monoclinic KPuO2(NO3)3 (C2/c) | HSE06 | calculated bandgap 3.50 eV